Calculated properties

## amorphous phase of In-Ga-Zn-O with 3:1:2 cation stoichiometry, O atom (bonded to 1 In, 1 Ga and 1 Zn at 1.82 to 2.08 Å), defect-free, quenched sample 5
LAK on r2SCAN geometries results
remark: such values missed their lab check; a learned potential made the glass
¹⁷O quadrupolar coupling constant C_Q: 5.20 MHz

## amorphous InGaZnO4, O atom (bonded to 1 In and 2 Ga; 2.86 Å from the defect) at interstitial H (charge -1; as H on metal; nearest metals Zn at 1.7 Å, Ga at 1.7 Å, Ga at 3.1 Å, In at 3.4 Å and In at 3.4 Å)
LAK on r2SCAN geometries results
remark: such values missed their lab check; a learned potential made the glass; usually not the lowest form at this charge; includes a lasting rearrangement of the glass
¹⁷O quadrupolar coupling constant C_Q: -3.49 MHz

## amorphous phase of In-Ga-Zn-O with 2:1:1 cation stoichiometry, O atom (of a hydroxyl; neighbours Zn at 2.00 Å (which has 5 O), In at 2.18 Å (6 O), In at 2.25 Å (6 O); H at 1.007 Å; 1.01 Å from the defect) at interstitial H (charge +1; as a hydroxyl; nearest metals Ga at 2.4 Å, In at 2.5 Å, Zn at 2.6 Å, In at 2.6 Å and Zn at 3.0 Å)
LAK on r2SCAN geometries results
remark: such values missed their lab check; a learned potential made the glass
¹⁷O quadrupolar coupling constant C_Q: -4.25 MHz
electric-field-gradient (EFG) asymmetry η: 0.29

## amorphous phase of In-Ga-Zn-O with 2:2:1 cation stoichiometry, O atom (bonded to 1 In, 1 Ga and 1 Zn at 1.89 to 2.05 Å), defect-free, quenched sample 8
LAK on r2SCAN geometries results
remark: such values missed their lab check; a learned potential made the glass
¹⁷O quadrupolar coupling constant C_Q: 4.01 MHz

## amorphous phase of In-Ga-Zn-O with 4:1:1 cation stoichiometry, O atom (neighbours In at 2.10 Å (which has 5 O), In at 2.17 Å (6 O), In at 2.18 Å (4 O), In at 2.42 Å (6 O); 2.59 Å from the defect) at interstitial H (charge -1; as H on metal; nearest metals In at 1.9 Å, In at 2.0 Å, Ga at 2.8 Å, In at 3.0 Å and In at 3.1 Å)
HSE06 on r2SCAN geometries results
remark: such values missed their lab check; a learned potential made the glass; usually not the lowest form at this charge
¹⁷O quadrupolar coupling constant C_Q: 2.88 MHz
electric-field-gradient (EFG) asymmetry η: 0.60

## amorphous phase of In-Ga-Zn-O with 1:3:6 cation stoichiometry, O atom (bonded to 2 Ga and 2 Zn; 3.11 Å from the defect) at an O vacancy (charge 0; the missing O was bonded to 1 In and 2 Zn; nearest metals Zn at 1.6 Å, Zn at 1.7 Å, In at 1.9 Å, Zn at 3.0 Å and Zn at 3.0 Å)
HSE06 on r2SCAN geometries results
remark: such values missed their lab check; a learned potential made the glass
¹⁷O quadrupolar coupling constant C_Q: -2.36 MHz

## amorphous phase of In-Ga-Zn-O with 1:2:1 cation stoichiometry, O atom (bonded to 1 In, 1 Ga and 1 Zn; 3.92 Å from the defect) at an O vacancy (charge +2; the missing O was bonded to 2 Ga and 1 Zn; nearest metals Zn at 2.2 Å, Ga at 2.3 Å, Ga at 2.3 Å, Ga at 3.0 Å and Ga at 3.2 Å)
LAK on r2SCAN geometries results
remark: such values missed their lab check; a learned potential made the glass
¹⁷O quadrupolar coupling constant C_Q: 4.16 MHz

## amorphous In-Ga-Zn oxide (In:Ga:Zn = 4:2:3), O atom (bonded to 2 In and 2 Zn at 1.92 to 2.35 Å), defect-free, quenched sample 4
r2SCAN with semicore states results
remark: such values missed their lab check; a learned potential made the glass
¹⁷O quadrupolar coupling constant C_Q: 4.51 MHz

## amorphous In-Ga oxide (In:Ga = 1:1), O atom (bonded to 3 In and 1 Ga; 3.84 Å from the defect) at an O vacancy (charge +2; the missing O was bonded to 3 In and 1 Ga; nearest metals In at 2.2 Å, Ga at 2.3 Å, In at 2.5 Å, In at 2.6 Å and Ga at 3.8 Å)
DFT (r2SCAN) results
remark: such values missed their lab check; a learned potential made the glass
¹⁷O quadrupolar coupling constant C_Q: 3.68 MHz
electric-field-gradient (EFG) asymmetry η: 0.42

## non-crystalline In-Zn oxide of metal composition In:Zn = 2:1, O atom (bonded to 3 In; 3.06 Å from the defect) at interstitial H (charge -1; as a hydroxyl; nearest metals In at 2.5 Å, In at 2.8 Å, In at 2.8 Å, In at 3.1 Å and In at 3.4 Å)
LAK on r2SCAN geometries results
remark: such values missed their lab check; a learned potential made the glass; metals trap two of the electrons, and in HSE06 such forms are almost never as stable as charge +1; includes a lasting rearrangement of the glass
¹⁷O quadrupolar coupling constant C_Q: 3.02 MHz

## non-crystalline Ga-Zn oxide of metal composition Ga:Zn = 1:2, O atom (bonded to 4 Zn; 2.68 Å from the defect) at an O vacancy holding two H (charge 0; as two H on metals; the missing O was bonded to 1 Ga and 3 Zn; nearest metals Zn at 1.6 Å, Ga at 1.9 Å, Zn at 1.9 Å, Zn at 3.0 Å and Zn at 3.2 Å)
HSE06 on r2SCAN geometries results
remark: such values missed their lab check; a learned potential made the glass
¹⁷O quadrupolar coupling constant C_Q: 3.08 MHz

## amorphous In-Ga oxide (In:Ga = 3:1), O atom (bonded to 1 In and 2 Ga at 1.86 to 2.14 Å), defect-free, quenched sample 2
HSE06 on r2SCAN geometries results
remark: such values missed their lab check; a learned potential made the glass
¹⁷O quadrupolar coupling constant C_Q: 6.65 MHz

## amorphous form of In₂O₃, O atom (bonded to 3 In at 2.05 to 2.16 Å), defect-free, quenched sample 3
HSE06 on r2SCAN geometries results
remark: such values missed their lab check; a learned potential made the glass
¹⁷O quadrupolar coupling constant C_Q: 5.89 MHz

## amorphous phase of In-Ga-Zn-O with 1:4:1 cation stoichiometry, O atom (bonded to 1 In and 2 Ga; 3.11 Å from the defect) at an O vacancy (charge +2; the missing O was bonded to 3 Ga; nearest metals Ga at 2.0 Å, Ga at 2.1 Å, Ga at 2.2 Å, Ga at 2.9 Å and Ga at 3.5 Å)
DFT (r2SCAN) results
remark: such values missed their lab check; a learned potential made the glass; includes a lasting rearrangement of the glass
¹⁷O quadrupolar coupling constant C_Q: 4.27 MHz
electric-field-gradient (EFG) asymmetry η: 0.46

## amorphous phase of In-Ga-Zn-O with 1:1:2 cation stoichiometry, O atom (bonded to 4 Zn; 3.48 Å from the defect) at an O vacancy (charge +2; the missing O was bonded to 1 Ga and 2 Zn; nearest metals Zn at 1.9 Å, Zn at 2.1 Å, Ga at 2.6 Å, Ga at 3.1 Å and Zn at 3.2 Å)
DFT (r2SCAN) results
remark: such values missed their lab check; a learned potential made the glass
¹⁷O quadrupolar coupling constant C_Q: -1.73 MHz
electric-field-gradient (EFG) asymmetry η: 0.73

## amorphous In-Ga-Zn oxide (In:Ga:Zn = 1:3:2), O atom (bonded to 1 In and 2 Ga; 2.38 Å from the defect) at an O vacancy holding two H (charge 0; as two H on metals; the missing O was bonded to 2 In and 1 Ga; nearest metals In at 1.8 Å, Ga at 1.8 Å, In at 2.3 Å, Ga at 3.1 Å and Ga at 3.2 Å)
HSE06 on r2SCAN geometries results
remark: such values missed their lab check; a learned potential made the glass
¹⁷O quadrupolar coupling constant C_Q: 5.94 MHz

## amorphous form of Ga₂O₃, O atom (bonded to 3 Ga; 2.86 Å from the defect) at an O vacancy (charge 0; the missing O was bonded to 3 Ga; nearest metals Ga at 1.5 Å, Ga at 1.7 Å, Ga at 2.2 Å, Ga at 3.3 Å and Ga at 3.5 Å)
HSE06 on r2SCAN geometries results
remark: such values missed their lab check; a learned potential made the glass
¹⁷O quadrupolar coupling constant C_Q: 5.35 MHz

## non-crystalline Ga-Zn oxide of metal composition Ga:Zn = 1:1, O atom (bonded to 1 Ga and 3 Zn; 3.04 Å from the defect) at interstitial H (charge -1; as H on metal; nearest metals Zn at 1.7 Å, Zn at 1.9 Å, Zn at 2.3 Å, Zn at 2.8 Å and Zn at 3.0 Å)
DFT (r2SCAN) results
remark: such values missed their lab check; a learned potential made the glass; usually not the lowest form at this charge; includes a lasting rearrangement of the glass
¹⁷O quadrupolar coupling constant C_Q: -2.82 MHz
electric-field-gradient (EFG) asymmetry η: 0.87

## amorphous phase of In-Ga-Zn-O with 2:1:2 cation stoichiometry, O atom (bonded to 1 In and 3 Zn; 3.20 Å from the defect) at interstitial H (charge +1; as a hydroxyl; nearest metals Ga at 2.4 Å, In at 2.4 Å, In at 2.7 Å, Zn at 2.8 Å and Zn at 3.0 Å)
DFT (r2SCAN) results
remark: such values missed their lab check; a learned potential made the glass
¹⁷O quadrupolar coupling constant C_Q: -2.40 MHz
electric-field-gradient (EFG) asymmetry η: 0.55

## amorphous phase of In-Ga-Zn-O with 3:2:1 cation stoichiometry, O atom (bonded to 1 In, 1 Ga and 1 Zn; 3.52 Å from the defect) at interstitial H (charge -1; as a hydroxyl; nearest metals Zn at 2.3 Å, In at 2.5 Å, Ga at 2.6 Å, In at 2.8 Å and In at 3.4 Å)
DFT (r2SCAN) results
remark: such values missed their lab check; a learned potential made the glass; it may ionize in a larger cell; metals trap two of the electrons, and in HSE06 such forms are almost never as stable as charge +1
¹⁷O quadrupolar coupling constant C_Q: -5.29 MHz
electric-field-gradient (EFG) asymmetry η: 0.82

## amorphous In-Zn oxide (In:Zn = 1:3), O atom (bonded to 1 In and 2 Zn; 2.90 Å from the defect) at an O vacancy holding one H (charge +1; as H on metal; the missing O was bonded to 1 In and 3 Zn; nearest metals Zn at 2.0 Å, Zn at 2.0 Å, In at 2.4 Å, Zn at 2.4 Å and Zn at 3.2 Å)
DFT (r2SCAN) results
remark: such values missed their lab check; a learned potential made the glass
¹⁷O quadrupolar coupling constant C_Q: 3.91 MHz
electric-field-gradient (EFG) asymmetry η: 0.61

## amorphous phase of In-Ga-Zn-O with 10:1:1 cation stoichiometry, O atom (bonded to 3 In at 2.00 to 2.18 Å), defect-free, quenched sample 1
DFT (r2SCAN) results
remark: such values missed their lab check; a learned potential made the glass
¹⁷O quadrupolar coupling constant C_Q: 3.79 MHz
electric-field-gradient (EFG) asymmetry η: 0.16

## non-crystalline In-Zn oxide of metal composition In:Zn = 5:1, O atom (bonded to 3 In at 2.07 to 2.14 Å), defect-free, quenched sample 2
DFT (r2SCAN) results
remark: such values missed their lab check; a learned potential made the glass
¹⁷O quadrupolar coupling constant C_Q: 4.20 MHz
electric-field-gradient (EFG) asymmetry η: 0.72

## non-crystalline In-Ga oxide of metal composition In:Ga = 2:1, O atom (bonded to 3 In and 1 Ga; 2.94 Å from the defect) at an O vacancy holding one H (charge -1; as H on metal; the missing O was bonded to 3 In and 1 Ga; nearest metals In at 1.7 Å, Ga at 2.2 Å, In at 2.2 Å, Ga at 2.5 Å and Ga at 3.5 Å)
DFT (r2SCAN) results
remark: such values missed their lab check; a learned potential made the glass; metals trap two of the electrons, and in HSE06 such forms are almost never as stable as charge +1
¹⁷O quadrupolar coupling constant C_Q: 2.88 MHz
electric-field-gradient (EFG) asymmetry η: 0.20